Calculated properties

At the r2SCAN level, RhCaK$_2$O$_4$ [P2/m, No. 10] shows a mean Bader basin volume (K) of 17.1 Å³, a mean Bader basin volume (Ca) of 11.2 Å³, a mean Bader basin volume (Rh) of 12.3 Å³ and a mean Bader basin volume (O) of 13.4 Å³.
At the r2SCAN level, Bi$_4$O$_5$I$_2$ [P2$_1$, No. 4] shows a mean Bader basin volume (Bi) of 21.0 Å³, a mean Bader basin volume (O) of 13.8 Å³ and a mean Bader basin volume (I) of 45.3 Å³.